Calculated properties

TaVMo in Imma by OFR2 (remark: doubtful: it includes the strain energy of another functional's geometry) => E_mix (ref. TaV2 and TaMo2, both Fd-3m) -104.7 meV atom⁻¹
Ta2V3Mo in R-3m, no. 166 by OFR2 (remark: doubtful: it includes the strain energy of another functional's geometry) => E_mix (ref. TaV2 and TaMo2, both Fd-3m) -93.18 meV atom⁻¹